[hybrid DFT (HSE06)] K5O6Te (space group C2/m): calculated minimum direct band gap = 0.69 eV
[hybrid DFT (HSE06)] Sr2BiAlS5 (space group Cmc21): calculated minimum direct band gap = 2.98 eV, calculated fundamental gap including spin–orbit effects = 2.25 eV, calculated minimum direct band gap with spin-orbit coupling = 2.42 eV
[hybrid DFT (HSE06)] MgNa2PuS4 (space group P2/m): calculated minimum direct band gap = 1.98 eV
[GW (G0W0@r2SCAN)] ordered Hg0.5Cd0.5O (space group C2/m): calculated minimum direct band gap = 2.03 eV, quasiparticle weight at the valence band maximum = 0.74, Z_CBM = 0.81, calculated fundamental gap including spin–orbit effects = 2.05 eV, calculated minimum direct band gap with spin-orbit coupling = 2.08 eV
[r2SCAN+U] Ba2F8PuTl (space group I-4m2): calculated minimum direct band gap = 2.03 eV, calculated fundamental gap including spin–orbit effects = 1.84 eV
[hybrid DFT (HSE06)] SnMoF6 (space group P-1): calculated minimum direct band gap = 2.19 eV
[hybrid DFT (HSE06)] GeMnO6Te (space group P-31c): calculated minimum direct band gap = 3.35 eV, calculated fundamental gap including spin–orbit effects = 3.35 eV
[r2SCAN+rVV10] TlTcH2Cl8 (space group C2/m): calculated minimum direct band gap = 0.29 eV, calculated fundamental gap including spin–orbit effects = 0.22 eV
[DFT (r2SCAN)] GdO4Ru (space group P-1): calculated minimum direct band gap = 0.80 eV
[hybrid DFT (HSE06)] VOF2 (space group C2): calculated minimum direct band gap = 2.95 eV
[hybrid DFT (HSE06)] Br7CeK3 (space group Cm): calculated minimum direct band gap = 1.54 eV, calculated fundamental gap including spin–orbit effects = 1.45 eV
[hybrid DFT (HSE06)] ordered K1.5Na0.5PuSe3 (space group C2/m): calculated minimum direct band gap = 1.42 eV
[hybrid DFT (HSE06)] CuGa2GeO6 (space group P1): calculated minimum direct band gap = 3.84 eV
[hybrid DFT (HSE06)] C7H6ClNO5 (space group P-1): calculated minimum direct band gap = 3.28 eV, calculated fundamental gap including spin–orbit effects = 3.19 eV
[DFT (r2SCAN)] RaY2Si2S8 (space group Cc): calculated minimum direct band gap = 3.22 eV, calculated fundamental gap including spin–orbit effects = 3.18 eV
[hybrid DFT (HSE06)] C16H19BrFeO3 (space group P21): calculated minimum direct band gap = 4.99 eV, calculated fundamental gap including spin–orbit effects = 4.93 eV
[hybrid DFT (HSE06)] BiGaO3 (space group R3c): calculated minimum direct band gap = 4.47 eV, calculated fundamental gap including spin–orbit effects = 3.87 eV, calculated minimum direct band gap with spin-orbit coupling = 4.04 eV
[r2SCAN+rVV10] BaOSeSr (space group Pca2_1): calculated minimum direct band gap = 2.59 eV
[hybrid DFT (HSE06)] AlP2RbS7 (space group C2): calculated minimum direct band gap = 3.68 eV, calculated fundamental gap including spin–orbit effects = 3.68 eV
[hybrid DFT (HSE06)] ClCsI2Sn (space group Cm): calculated minimum direct band gap = 0.70 eV, calculated fundamental gap including spin–orbit effects = 0.42 eV, calculated minimum direct band gap with spin-orbit coupling = 0.43 eV
[hybrid DFT (HSE06)] Na2O7P2Yb (space group P-1): calculated minimum direct band gap = 2.00 eV, calculated fundamental gap including spin–orbit effects = 1.38 eV, calculated minimum direct band gap with spin-orbit coupling = 1.38 eV
[hybrid DFT (HSE06)] C10H13BrO2 (space group P2_1): calculated minimum direct band gap = 4.42 eV, calculated fundamental gap including spin–orbit effects = 4.39 eV
[hybrid DFT (HSE06)] Br3KMn (space group Pnma): calculated minimum direct band gap = 4.42 eV
[hybrid DFT (HSE06)] Na2Zn3F8 (space group C2/m): calculated minimum direct band gap = 6.89 eV, calculated fundamental gap including spin–orbit effects = 6.73 eV
[hybrid DFT (HSE06)] C14H18ClNO2 (space group P-1): calculated minimum direct band gap = 4.74 eV, calculated fundamental gap including spin–orbit effects = 4.72 eV
[hybrid DFT (HSE06)] AcLaNa2Te4 (space group P2/m): calculated minimum direct band gap = 2.12 eV, calculated fundamental gap including spin–orbit effects = 1.85 eV, calculated minimum direct band gap with spin-orbit coupling = 1.87 eV
[hybrid DFT (HSE06)] C2CsFeO6 (space group R-3): calculated minimum direct band gap = 3.60 eV
[GW (G0W0@r2SCAN)] AgCd2GaTe4 (space group I-42m): calculated minimum direct band gap = 1.63 eV, quasiparticle weight at the valence band maximum = 0.77, Z_CBM = 0.79, calculated fundamental gap including spin–orbit effects = 1.43 eV, calculated minimum direct band gap with spin-orbit coupling = 1.43 eV
[hybrid DFT (HSE06)] CsFeCr2O8 (space group C2/m): calculated minimum direct band gap = 3.14 eV
[hybrid DFT (HSE06)] ordered K0.625Na0.375Br (space group R-3m): calculated minimum direct band gap = 5.51 eV, calculated fundamental gap including spin–orbit effects = 5.33 eV, calculated minimum direct band gap with spin-orbit coupling = 5.33 eV
[hybrid DFT (HSE06)] Ba6Fe8S15 (space group I4/m): calculated minimum direct band gap = 1.18 eV
[DFT (r2SCAN)] Am4O12Zr3 (space group P-1): calculated minimum direct band gap = 0.53 eV, calculated fundamental gap including spin–orbit effects = 0.40 eV